Computed values

Cr2Ba5O7 in Immm, orthorhombic by hybrid DFT (HSE06) -> calculated least direct gap 1.95 eV
K4Ga2O7 in P-1, triclinic by hybrid DFT (HSE06) -> calculated least direct gap 4.13 eV, calculated band gap with spin-orbit coupling 4.12 eV
CoAlO3 in Pna21 by hybrid DFT (HSE06) -> calculated least direct gap 3.94 eV
LiNaSiB3 in R-3m, rhombohedral by hybrid DFT (HSE06) -> calculated least direct gap 2.14 eV